Relaxed structures from a DFT study of interstitial H in amorphous In-Mg oxide (In:Mg = 5:1)

They can include metastable forms and reference structures, such as a clean host or a free molecule. Learned potentials proposed many of the starting structures, and made any amorphous part.

A periodic cell (HIn50Mg10O85, charge +1), relaxed in r2SCAN:
146
Lattice="12.3427 0 0 0 12.3427 0 0 0 12.3427" pbc="T T T"
O 10.732 2.572 0.015
O 12.236 9.526 0.063
In 1.75 10.545 0.085
In 5.164 3.183 0.173
In 5.278 0.066 0.324
Mg 11.192 0.633 0.26
Mg 1.893 1.579 0.259
O 8.331 4.007 0.282
O 1.707 6.267 0.317
O 3.815 1.531 0.733
O 0.714 0.031 0.844
In 5.131 8.943 0.759
O 3.579 4.348 0.871
O 7.06 7.637 0.854
O 9.318 0.524 1.048
In 10.258 4.442 1.01
O 9.317 9.26 1.002
O 6.319 10.757 1.004
In 8.348 11.057 0.952
Mg 1.591 4.375 1.176
In 7.107 5.602 1.292
O 2.624 9.338 1.554
O 12.236 7.456 1.903
O 9.21 6.044 1.98
O 4.387 6.988 2.001
In 11.342 9.376 1.994
O 6.082 4.008 2.132
In 2.128 7.364 2.106
O 1.692 2.558 2.233
Mg 8.46 7.946 2.288
O 11.669 4.537 2.531
O 5.559 0.793 2.64
O 10.799 11.266 2.78
In 3.513 1.538 2.893
In 4.231 4.881 2.859
In 0.435 12.123 2.946
O 2.095 5.356 2.985
O 4.912 9.74 3.086
O 8.137 11.146 3.231
In 9.636 0.627 3.272
In 11.001 6.437 3.302
O 8.774 2.478 3.374
O 2.466 12.167 3.368
O 10.06 8.397 3.464
O 0.6 9.986 3.516
O 7.033 7.297 3.566
In 2.833 10.123 3.553
O 11.701 1.41 3.711
In 6.564 2.527 3.716
In 6.12 11.435 3.721
In 0.419 3.267 3.782
In 4.992 7.789 3.938
O 4.388 3.07 4.056
O 2.577 8.037 4.197
In 9.578 10.162 4.503
O 4.416 5.867 4.725
O 0.117 6.765 4.87
In 9.429 3.657 4.981
O 7.314 4.066 5.022
O 9.813 5.788 5.013
In 2.163 5.989 4.992
O 6.757 0.847 5.113
H 12.155 1.215 5.195
In 7.989 6.708 5.24
O 1.705 3.814 5.396
In 0.607 8.896 5.359
O 9.705 12.189 5.367
O 11.432 3.796 5.633
O 5.353 10.792 5.637
O 3.628 1.07 5.738
O 8.452 8.831 5.805
O 2.241 10.362 5.771
O 11.072 9.887 6.028
O 0.185 1.072 6.132
In 3.545 3.116 6.128
O 5.151 8.205 6.091
In 11.438 6.004 6.549
In 2.082 0.061 6.681
In 8.226 0.685 6.658
In 5.298 0.223 6.767
In 4.891 6.232 6.836
In 6.737 9.567 6.784
O 8.907 2.783 6.899
O 7.116 6.014 6.948
O 2.801 6.098 6.934
In 3.724 9.609 7.036
In 11.233 11.798 6.958
In 6.942 3.751 7.07
In 0.429 3.133 7.197
O 0.414 8 7.247
O 4.874 4.145 7.33
In 9.868 8.896 7.611
O 6.433 1.691 7.73
O 7.224 11.456 7.67
O 10.001 6.83 7.827
O 2.304 2.495 7.879
O 0.678 11.579 8.004
O 3.654 11.718 7.952
O 9.816 0.403 8.126
O 0.15 5.054 8.107
O 7.939 8.877 8.498
O 5.305 9.674 8.456
In 1.742 6.453 8.647
Mg 7.393 6.984 8.633
O 2.798 8.494 8.646
In 9.814 2.479 8.755
O 5.437 6.566 8.929
In 0.727 9.362 8.873
O 10.988 10.003 8.954
O 11.924 2.28 9.089
O 6.916 3.859 9.202
Mg 5.029 4.649 9.434
In 6.9 10.566 9.669
Mg 0.471 0.083 9.837
O 9.927 4.298 9.781
In 10.546 6.421 9.823
In 4.644 8.258 9.827
In 6.423 1.759 9.868
In 2.579 2.952 9.934
O 3.051 5.162 9.913
O 0.342 7.38 9.946
In 3.481 11.747 10.039
Mg 9.527 12.191 9.991
O 8.585 1.599 10.271
O 8.332 6.601 10.281
O 1.566 10.662 10.321
O 5.615 12.183 10.306
O 4.625 2.871 10.371
O 2.131 0.968 10.563
In 7.936 4.671 10.729
In 11.784 3.568 10.817
O 11.207 12.054 10.916
O 6.328 9.028 10.996
Mg 10.815 10.021 10.99
O 8.655 10.706 10.977
O 10.352 8.077 11.117
In 8.28 8.336 11.554
O 1.315 3.314 11.69
O 5.878 5.106 11.722
O 11.303 5.447 11.747
O 3.882 7.958 11.689
In 3.655 5.934 11.868
O 3.785 11.021 12.009
O 6.603 1.702 12.144
In 12.317 7.339 12.058
Mg 8.6 2.016 12.29

A periodic cell (HIn50Mg10O85, charge +1), relaxed in HSE06:
146
Lattice="12.3427 0 0 0 12.3427 0 0 0 12.3427" pbc="T T T"
O 10.75 2.563 0.016
O 12.219 9.525 0.068
In 1.723 10.561 0.077
Mg 1.889 1.587 0.246
In 5.161 3.185 0.164
In 5.257 0.049 0.345
Mg 11.179 0.622 0.251
O 8.375 3.989 0.251
O 1.709 6.292 0.319
O 3.817 1.551 0.741
In 5.256 8.817 0.738
O 0.7 0.043 0.845
O 7.108 7.568 0.842
O 3.612 4.395 0.863
O 9.302 0.502 1.044
In 10.289 4.436 0.998
O 9.3 9.248 1.004
O 6.3 10.709 0.96
In 8.329 11.038 0.975
Mg 1.626 4.391 1.186
In 7.156 5.532 1.251
O 2.544 9.374 1.568
O 12.223 7.455 1.895
O 9.218 6.011 1.98
O 4.417 7.08 2.018
In 11.338 9.368 1.996
O 6.087 4.009 2.141
In 2.145 7.396 2.095
O 1.688 2.588 2.227
Mg 8.47 7.913 2.29
O 11.664 4.538 2.545
O 5.539 0.775 2.665
O 10.783 11.255 2.774
In 3.495 1.549 2.881
In 4.261 4.913 2.857
In 0.42 12.114 2.935
O 2.141 5.403 2.965
O 4.886 9.794 3.163
O 8.117 11.147 3.242
In 9.63 0.614 3.273
In 11.004 6.434 3.3
O 8.757 2.444 3.406
O 2.44 12.194 3.385
O 10.058 8.393 3.467
O 0.576 10.009 3.545
In 2.813 10.143 3.544
O 7.052 7.383 3.613
O 11.702 1.394 3.704
In 6.54 2.505 3.729
In 0.397 3.248 3.772
In 6.112 11.447 3.784
O 4.364 3.077 4.04
In 5.008 7.839 3.96
O 2.54 8.056 4.194
In 9.579 10.161 4.502
O 4.429 5.911 4.7
O 0.101 6.765 4.882
In 9.391 3.645 4.995
O 7.286 4.002 5.041
O 9.786 5.775 4.999
In 2.161 6.011 4.97
O 6.741 0.836 5.143
H 12.172 1.208 5.192
In 8.018 6.782 5.265
O 1.682 3.827 5.364
In 0.618 8.904 5.365
O 9.69 12.181 5.368
O 11.397 3.779 5.638
O 5.375 10.806 5.706
O 3.619 1.087 5.793
O 8.46 8.87 5.831
O 2.268 10.361 5.778
O 11.069 9.894 6.038
O 0.198 1.068 6.122
In 3.512 3.132 6.118
O 5.159 8.217 6.119
In 11.412 5.967 6.516
In 2.08 0.026 6.664
In 8.218 0.668 6.674
In 5.282 0.235 6.802
In 4.903 6.23 6.812
In 6.745 9.583 6.827
O 8.89 2.763 6.915
O 7.129 6.013 6.926
O 2.816 6.096 6.901
In 11.233 11.811 6.939
In 6.928 3.729 7.075
In 3.736 9.611 7.058
In 0.417 3.145 7.188
O 0.477 8.037 7.247
O 4.872 4.145 7.296
In 9.869 8.909 7.624
O 7.258 11.451 7.722
O 6.422 1.676 7.754
O 10.046 6.851 7.814
O 2.289 2.571 7.88
O 0.666 11.586 7.989
O 3.64 11.716 7.969
O 9.832 0.403 8.121
O 0.157 5.075 8.058
O 7.943 8.858 8.5
O 5.31 9.681 8.488
In 1.734 6.476 8.592
Mg 7.393 6.972 8.625
O 2.823 8.486 8.658
In 9.806 2.473 8.759
O 5.444 6.551 8.91
In 0.727 9.359 8.879
O 10.998 9.981 8.967
O 11.906 2.317 9.074
O 6.911 3.845 9.196
Mg 5.026 4.635 9.402
In 6.897 10.561 9.702
Mg 0.465 0.059 9.829
O 9.934 4.294 9.774
In 10.56 6.413 9.807
In 4.662 8.235 9.814
In 6.414 1.746 9.883
In 2.575 2.961 9.923
O 3.051 5.173 9.886
O 0.35 7.364 9.94
In 3.463 11.772 10.043
Mg 9.524 12.177 9.979
O 8.578 1.588 10.266
O 8.352 6.585 10.261
O 1.552 10.659 10.314
O 5.608 12.175 10.315
O 4.615 2.874 10.367
O 2.106 0.985 10.54
In 7.946 4.66 10.704
In 11.787 3.554 10.82
O 11.201 12.051 10.907
O 6.364 8.98 10.993
Mg 10.812 10.015 10.988
O 8.653 10.698 10.976
O 10.363 8.058 11.112
In 8.312 8.312 11.544
O 1.329 3.334 11.675
O 5.927 5.072 11.724
O 11.318 5.436 11.738
O 3.942 7.925 11.686
In 3.607 5.922 11.814
O 3.719 11.107 12.004
In 12.313 7.337 12.052
O 6.584 1.688 12.152
Mg 8.591 1.995 12.282

A periodic cell (In50Mg10O85), relaxed in r2SCAN:
145
Lattice="12.3427 0 0 0 12.3427 0 0 0 12.3427" pbc="T T T"
O 10.719 2.575 0.011
O 12.253 9.528 0.114
In 1.742 10.59 0.114
In 5.156 3.207 0.199
Mg 11.203 0.658 0.336
Mg 1.887 1.609 0.312
O 8.362 4.009 0.288
In 5.264 0.087 0.36
O 1.698 6.291 0.363
O 3.814 1.562 0.773
In 5.136 8.924 0.798
O 0.732 0.039 0.891
O 3.575 4.381 0.909
O 7.091 7.622 0.89
O 9.286 0.517 1.042
O 9.319 9.268 1.043
O 6.294 10.753 1.006
In 8.325 11.051 0.973
In 10.291 4.408 1.074
Mg 1.559 4.407 1.305
In 7.144 5.583 1.282
O 2.641 9.386 1.582
O 12.248 7.474 1.947
O 9.229 6.019 2.034
O 4.424 7.071 2.033
In 11.349 9.382 2.041
O 6.085 4.036 2.149
In 2.149 7.42 2.132
O 1.711 2.591 2.326
Mg 8.48 7.939 2.33
O 11.761 4.544 2.551
O 5.545 0.81 2.677
O 10.763 11.238 2.831
In 4.257 4.935 2.886
In 3.504 1.57 2.952
O 2.158 5.448 3.003
In 0.399 12.165 3.014
In 9.574 0.664 3.224
O 11.539 1.483 3.241
O 4.907 9.798 3.156
O 8.111 11.163 3.246
In 11.033 6.426 3.335
O 8.715 2.533 3.359
O 2.441 12.204 3.417
O 10.067 8.391 3.521
O 7.057 7.398 3.644
O 0.6 10.021 3.555
In 2.826 10.166 3.59
In 6.544 2.552 3.748
In 6.115 11.472 3.787
In 0.333 3.113 3.892
In 5.005 7.845 3.992
O 4.399 3.122 4.08
O 2.582 8.081 4.235
In 9.6 10.213 4.51
O 4.441 5.917 4.753
O 0.115 6.801 4.917
In 9.388 3.672 4.993
O 9.811 5.8 5.046
In 2.156 6.016 5.012
O 7.287 4.071 5.065
O 6.763 0.865 5.15
In 8.043 6.818 5.301
O 9.688 12.294 5.316
O 1.704 3.865 5.399
In 0.602 8.947 5.404
O 11.397 3.777 5.624
O 5.364 10.831 5.711
O 3.677 1.123 5.761
O 2.252 10.395 5.804
O 8.484 8.922 5.858
O 0.382 1.191 6.006
O 5.17 8.251 6.147
O 11.091 10.018 6.06
In 3.543 3.166 6.152
In 11.421 6.012 6.573
In 2.082 0.12 6.681
In 8.238 0.712 6.692
In 11.343 12.069 6.73
In 5.299 0.271 6.816
In 6.75 9.618 6.845
O 8.907 2.812 6.935
O 2.812 6.163 6.949
In 4.906 6.269 6.859
O 7.141 6.059 6.971
In 6.948 3.785 7.108
In 3.725 9.653 7.078
In 0.45 3.095 7.171
O 0.396 8.057 7.286
O 4.884 4.191 7.359
In 9.906 9 7.646
O 7.255 11.499 7.74
O 6.441 1.725 7.765
O 10.012 6.907 7.843
O 2.346 2.578 7.922
O 0.627 11.608 8.001
O 3.639 11.766 7.977
O 9.9 0.423 8.083
O 0.166 5.049 8.077
O 7.952 8.92 8.536
O 5.3 9.72 8.511
In 1.724 6.491 8.648
Mg 7.406 7.03 8.657
O 2.788 8.532 8.681
In 9.84 2.481 8.777
In 0.7 9.435 8.89
O 5.45 6.598 8.955
O 11.948 2.293 9.124
O 10.973 9.966 9.105
O 6.919 3.88 9.236
Mg 5.036 4.679 9.466
In 6.895 10.59 9.732
Mg 0.438 0.121 9.841
O 9.943 4.322 9.777
In 10.557 6.463 9.839
In 6.428 1.777 9.899
O 3.048 5.198 9.93
In 4.633 8.28 9.855
Mg 9.586 12.135 9.94
In 2.57 2.988 9.974
O 0.327 7.37 9.973
In 3.46 11.793 10.062
O 8.598 1.56 10.254
O 8.346 6.625 10.294
O 1.556 10.706 10.343
O 5.605 12.209 10.336
O 4.622 2.898 10.401
O 2.109 1.007 10.592
In 7.97 4.691 10.74
In 11.795 3.59 10.845
O 6.329 9.022 11.034
O 8.657 10.708 11.014
O 11.209 12.072 10.978
Mg 10.818 10.023 11.091
O 10.358 8.061 11.208
In 8.286 8.342 11.589
O 1.317 3.349 11.749
O 5.895 5.116 11.737
O 3.878 7.962 11.717
O 11.291 5.446 11.788
In 3.615 5.94 11.882
O 3.768 11.065 12.022
In 12.309 7.336 12.098
O 6.604 1.722 12.164
Mg 8.613 2.008 12.267

A periodic cell (HIn50Mg10O85, charge +1), relaxed in r2SCAN:
146
Lattice="12.3427 0 0 0 12.3427 0 0 0 12.3427" pbc="T T T"
O 10.669 2.591 0
O 12.284 9.511 0.111
In 1.776 10.592 0.135
In 5.155 3.18 0.19
In 5.275 0.071 0.288
Mg 1.912 1.553 0.332
O 8.312 4.021 0.295
O 1.708 6.267 0.326
Mg 11.288 0.73 0.504
O 3.841 1.52 0.762
In 5.079 8.97 0.795
O 3.554 4.325 0.891
O 7.103 7.611 0.871
In 8.311 11.045 0.87
O 9.274 0.485 0.993
O 0.813 12.311 0.957
In 10.248 4.381 1.093
O 9.321 9.287 1.075
O 6.298 10.789 1.063
Mg 1.561 4.372 1.272
In 7.103 5.589 1.34
O 2.752 9.324 1.522
O 12.258 7.458 1.935
O 4.437 6.97 2
In 11.368 9.385 2.033
O 6.058 4.004 2.141
O 9.232 5.967 2.087
In 2.154 7.38 2.103
O 1.761 2.554 2.318
Mg 8.503 7.876 2.296
O 11.741 4.492 2.569
O 5.597 0.83 2.682
O 11.515 1.43 2.745
In 3.548 1.524 2.946
In 4.219 4.875 2.875
O 2.13 5.413 2.981
O 10.757 11.169 3.013
In 9.563 0.657 3.109
O 4.992 9.704 3.116
In 0.435 12.135 3.206
O 8.714 2.547 3.311
In 11.072 6.373 3.33
O 2.562 12.113 3.34
O 8.146 11.223 3.36
O 10.086 8.293 3.495
O 0.662 9.954 3.468
In 2.913 10.102 3.53
O 7.072 7.23 3.584
In 6.564 2.558 3.737
In 6.111 11.463 3.744
In 0.284 2.953 3.774
In 5.031 7.752 3.954
O 4.392 3.1 4.095
O 2.611 8.037 4.179
In 9.518 10.049 4.443
O 4.405 5.861 4.761
O 0.139 6.836 4.9
In 9.386 3.638 4.99
O 7.312 4.137 5.039
In 2.141 5.981 4.985
O 6.801 0.888 5.164
O 9.944 5.708 5.157
In 8.047 6.633 5.25
O 0.436 0.478 5.332
O 9.909 0.622 5.314
In 0.642 8.968 5.302
H 10.496 1.428 5.376
O 1.596 3.835 5.369
O 11.331 3.003 5.528
O 5.357 10.825 5.65
O 3.669 1.13 5.751
O 8.424 8.793 5.814
O 2.291 10.297 5.757
In 3.486 3.164 6.13
O 5.149 8.225 6.107
O 10.863 10.13 6.052
In 2.102 0.008 6.521
In 8.217 0.8 6.744
In 11.428 6.43 6.665
In 5.301 0.257 6.774
In 6.728 9.589 6.777
In 11.39 12.028 6.766
O 2.749 6.189 6.941
In 4.864 6.264 6.859
O 8.853 2.904 6.977
O 7.109 6.044 6.964
In 6.901 3.814 7.1
In 3.724 9.598 7.072
In 0.394 3.303 7.163
O 0.226 8.246 7.203
O 4.832 4.184 7.351
In 9.841 9.12 7.702
O 7.289 11.478 7.651
O 6.415 1.726 7.755
O 2.239 2.645 7.88
O 9.91 7.027 7.928
O 3.637 11.722 7.913
O 0.095 5.207 7.99
O 0.684 11.759 7.997
O 9.916 0.447 8.064
O 7.91 8.957 8.53
O 5.3 9.704 8.48
Mg 7.435 7.034 8.617
In 1.79 6.442 8.733
O 2.757 8.499 8.675
In 9.815 2.541 8.781
O 5.442 6.595 8.941
In 0.699 9.397 8.934
O 11.921 2.436 9.052
O 11.005 10.08 9.113
O 6.894 3.885 9.238
Mg 5.015 4.669 9.469
In 6.913 10.607 9.679
O 9.902 4.362 9.813
Mg 0.473 0.08 9.89
In 6.42 1.791 9.883
In 10.5 6.466 9.886
O 0.314 7.375 9.933
In 4.67 8.285 9.859
In 2.547 2.949 9.965
O 3.036 5.165 9.95
In 3.47 11.757 10.004
Mg 9.65 12.187 9.968
O 8.597 1.568 10.224
O 8.303 6.647 10.3
O 1.562 10.684 10.338
O 5.612 12.205 10.282
O 4.599 2.881 10.384
O 2.142 0.972 10.585
In 7.903 4.72 10.762
In 11.764 3.6 10.869
O 6.332 9.088 11.044
O 8.677 10.733 10.988
Mg 10.842 10.069 11.12
O 11.246 12.137 11.061
O 10.349 8.104 11.198
In 8.269 8.35 11.582
O 1.285 3.287 11.746
O 5.845 5.113 11.733
O 3.895 7.943 11.693
O 11.279 5.462 11.812
In 3.672 5.928 11.922
O 3.813 11.006 11.964
O 6.609 1.711 12.125
In 12.321 7.333 12.09
Mg 8.62 2.01 12.237

A periodic cell (HIn50Mg10O85, charge +1), relaxed in HSE06:
146
Lattice="12.3427 0 0 0 12.3427 0 0 0 12.3427" pbc="T T T"
O 10.664 2.614 0.017
O 12.293 9.505 0.137
In 1.78 10.597 0.138
In 5.151 3.195 0.169
In 5.273 0.069 0.278
Mg 1.915 1.541 0.314
O 8.299 4.089 0.331
O 1.728 6.29 0.305
Mg 11.292 0.752 0.541
O 3.849 1.529 0.755
In 5.149 8.905 0.802
O 3.567 4.341 0.887
O 7.142 7.572 0.857
In 8.304 11.061 0.873
O 9.268 0.493 1.014
O 6.295 10.763 0.996
O 0.825 12.303 0.974
In 10.274 4.422 1.056
O 9.333 9.314 1.063
Mg 1.584 4.372 1.247
O 2.767 9.328 1.512
In 7.186 5.603 1.573
O 12.279 7.461 1.935
O 4.443 6.995 2.005
O 6.051 3.998 2.14
O 9.302 5.992 2.091
In 2.177 7.382 2.081
In 11.392 9.391 2.063
O 1.76 2.563 2.305
Mg 8.554 7.893 2.277
O 11.738 4.497 2.557
O 5.584 0.806 2.703
O 11.526 1.407 2.753
In 3.542 1.521 2.91
In 4.22 4.854 2.869
O 2.149 5.419 2.955
In 9.574 0.649 3.134
O 5.037 9.685 3.131
O 10.758 11.149 3.073
In 0.437 12.117 3.236
O 8.699 2.525 3.341
In 11.102 6.374 3.333
O 8.134 11.233 3.331
O 2.569 12.12 3.361
O 7.055 6.997 3.458
O 10.118 8.303 3.491
O 0.69 9.951 3.479
In 2.964 10.118 3.484
In 0.276 2.961 3.74
In 6.554 2.53 3.756
In 6.124 11.476 3.791
In 5.056 7.729 3.947
O 4.379 3.068 4.09
O 2.612 8.03 4.155
In 9.45 10.023 4.446
O 4.402 5.85 4.739
O 0.173 6.787 4.902
In 9.379 3.628 5.006
O 7.307 4.11 5.047
In 2.16 5.912 4.967
O 9.934 5.713 5.147
O 6.805 0.874 5.19
In 8.008 6.578 5.211
In 0.841 8.855 5.232
O 0.429 0.409 5.343
O 9.914 0.709 5.335
O 1.615 3.808 5.349
H 10.508 1.503 5.385
O 11.346 3.03 5.499
O 8.204 8.703 5.569
O 2.365 10.27 5.739
O 5.365 10.824 5.665
O 3.666 1.107 5.841
In 3.478 3.127 6.146
O 5.147 8.202 6.08
O 10.409 10.337 6.225
In 2.097 12.289 6.518
In 11.403 6.501 6.644
In 6.751 9.582 6.747
In 5.312 0.233 6.818
In 8.226 0.794 6.767
In 11.356 12.071 6.788
O 7.101 6.024 6.947
O 2.738 6.255 6.908
In 4.856 6.254 6.85
O 8.844 2.92 6.989
In 0.373 3.352 7.146
In 6.89 3.807 7.115
O 0.059 8.427 7.093
In 3.764 9.58 7.077
O 4.823 4.181 7.327
O 7.25 11.483 7.652
O 6.423 1.722 7.768
In 9.908 9.155 7.843
O 2.204 2.728 7.891
O 0.11 5.273 7.912
O 3.637 11.676 7.934
O 9.925 7.058 7.952
O 0.665 11.784 7.989
O 9.897 0.493 8.115
O 7.937 8.965 8.464
O 5.332 9.654 8.466
Mg 7.447 7.041 8.578
O 2.749 8.479 8.648
In 1.814 6.395 8.732
In 9.759 2.591 8.813
O 5.442 6.585 8.915
In 0.73 9.352 8.937
O 11.861 2.551 9.013
O 11.098 10.078 9.211
O 6.911 3.875 9.253
Mg 5.027 4.657 9.502
In 6.922 10.605 9.663
In 6.423 1.788 9.892
O 9.859 4.384 9.877
O 3.032 5.155 9.945
In 10.479 6.446 9.901
O 0.33 7.357 9.902
In 4.702 8.263 9.851
Mg 0.471 12.327 9.91
In 2.541 2.931 9.955
In 3.463 11.771 10.009
Mg 9.651 12.243 10.029
O 8.586 1.598 10.268
O 8.288 6.67 10.279
O 1.581 10.648 10.339
O 5.623 12.197 10.275
O 4.581 2.835 10.362
O 2.111 0.961 10.563
In 7.814 4.782 10.812
In 11.756 3.589 10.87
O 6.373 9.067 11.007
O 8.678 10.746 10.975
O 11.252 12.155 11.104
O 10.357 8.087 11.204
Mg 10.844 10.077 11.172
O 5.75 5.081 11.611
In 8.282 8.346 11.582
O 1.283 3.277 11.727
O 3.956 7.934 11.689
O 11.324 5.466 11.801
In 3.679 5.924 11.897
O 3.781 11.07 11.958
O 6.595 1.721 12.138
In 12.334 7.344 12.079
Mg 8.607 2.046 12.273

A periodic cell (HIn50Mg10O85, charge +1), relaxed in r2SCAN:
146
Lattice="12.3427 0 0 0 12.3427 0 0 0 12.3427" pbc="T T T"
O 10.688 2.588 0.018
In 5.173 3.211 0.125
O 12.276 9.509 0.12
In 1.754 10.58 0.126
In 5.3 0.071 0.254
Mg 1.876 1.559 0.261
O 8.339 4.028 0.276
O 1.703 6.265 0.338
Mg 11.255 0.72 0.563
O 3.826 1.538 0.635
In 5.107 8.932 0.788
O 3.578 4.336 0.895
O 7.111 7.618 0.893
O 9.252 0.506 1.048
O 9.345 9.278 1.045
O 6.28 10.758 0.994
In 8.31 11.041 0.953
O 0.861 12.314 1.039
In 10.27 4.387 1.105
Mg 1.563 4.388 1.28
In 7.149 5.588 1.293
O 2.73 9.353 1.546
O 4.458 7.033 2.018
O 12.272 7.474 1.956
O 6.082 4.025 2.119
O 9.241 5.989 2.089
In 2.17 7.392 2.103
In 11.365 9.386 2.052
O 1.737 2.559 2.288
Mg 8.507 7.924 2.329
O 5.596 0.854 2.599
O 11.766 4.524 2.574
In 3.61 1.699 2.733
O 11.498 1.454 2.788
In 4.274 4.948 2.86
O 10.775 11.183 2.945
O 2.17 5.428 2.98
O 4.965 9.755 3.129
In 9.557 0.642 3.196
O 8.094 11.134 3.224
In 0.402 12.157 3.228
O 8.738 2.533 3.359
In 11.064 6.408 3.351
O 10.086 8.355 3.533
O 0.71 10.035 3.5
O 2.73 12.229 3.501
O 7.101 7.327 3.648
In 2.9 10.069 3.566
In 6.591 2.579 3.722
In 6.109 11.497 3.731
In 0.28 2.973 3.8
In 5.058 7.803 3.981
O 4.414 3.118 4.061
O 2.628 8.041 4.197
H 2.988 0.177 4.425
In 9.545 10.175 4.508
O 4.441 5.89 4.749
O 0.149 6.883 4.905
In 9.421 3.627 5.024
O 7.331 4.131 5.036
In 2.152 6.009 4.983
O 6.728 0.89 5.122
O 9.947 5.731 5.165
O 0.479 0.549 5.301
In 8.094 6.711 5.292
O 9.623 12.309 5.281
O 1.644 3.849 5.36
In 0.606 9.032 5.382
O 11.385 3.169 5.551
O 5.345 10.829 5.649
O 3.596 1.054 5.696
O 2.275 10.377 5.784
O 8.462 8.881 5.868
In 3.505 3.134 6.068
O 5.142 8.241 6.134
O 11.048 10.013 6.061
In 11.31 12.093 6.601
In 8.209 0.721 6.684
In 11.452 6.417 6.663
In 2.021 0.147 6.75
In 5.275 0.247 6.771
In 4.884 6.256 6.843
In 6.713 9.606 6.804
O 8.847 2.823 6.944
O 2.779 6.163 6.933
O 7.125 6.049 6.968
In 6.909 3.79 7.074
In 3.696 9.623 7.081
In 0.416 3.315 7.16
O 4.829 4.157 7.31
O 0.376 8.141 7.274
O 6.388 1.72 7.722
In 9.831 9.135 7.706
O 7.231 11.489 7.693
O 2.235 2.481 7.812
O 9.944 7.042 7.92
O 0.117 5.199 8.002
O 0.52 11.806 7.991
O 3.619 11.764 7.956
O 9.914 0.435 8.05
O 7.895 8.952 8.549
O 5.27 9.725 8.496
Mg 7.408 7.034 8.637
In 9.832 2.502 8.749
In 1.774 6.492 8.686
O 2.765 8.516 8.701
O 5.427 6.585 8.933
In 0.655 9.372 8.981
O 11.944 2.429 9.057
O 6.894 3.875 9.208
O 10.972 10.042 9.164
Mg 5.012 4.657 9.431
In 6.898 10.597 9.708
In 6.431 1.775 9.848
O 9.914 4.344 9.774
Mg 0.403 0.091 9.882
In 2.535 2.938 9.922
O 3.015 5.146 9.901
In 10.506 6.463 9.88
In 4.652 8.277 9.854
O 0.32 7.363 9.97
In 3.451 11.765 10.033
Mg 9.646 12.163 9.962
O 8.606 1.566 10.218
O 4.59 2.873 10.334
O 8.308 6.633 10.302
O 1.529 10.705 10.325
O 5.603 12.207 10.303
O 2.089 0.978 10.561
In 7.934 4.689 10.724
In 11.758 3.594 10.864
O 6.319 9.043 11.037
O 8.66 10.724 11.003
O 11.224 12.133 11.11
O 10.35 8.077 11.215
Mg 10.794 10.056 11.172
In 8.272 8.35 11.587
O 1.296 3.31 11.723
O 5.854 5.12 11.694
O 3.878 7.927 11.698
O 11.271 5.45 11.809
In 3.626 5.907 11.864
O 3.775 11.034 11.976
O 6.614 1.736 12.095
In 12.302 7.324 12.109
Mg 8.631 1.999 12.238
